Calculated properties

[r²SCAN] Y₃NiAlS₇ (P6₃), temp. 600 K: 50% quantile of the κL-weighted phonon frequency distribution for a 100 nm grain size = 47 1/cm, 90% quantile of the κL-weighted phonon frequency distribution for a 100 nm grain size = 116 1/cm